Task: estimate the RPBE//r2SCAN+rVV10 result for β-Si3N4(0001) with 6.0 OH and 6.0 NH per nm², after adsorbing 4.0 HF per nm² (1.50 nm² cell) (remark: a rebuilt layer, which a real surface needn't reach; the starting surface has a lower form).
Answer: vacuum level offset between the modified and unmodified surfaces (modified minus unmodified), referenced to the bulk-like region of the slab -0.76 eV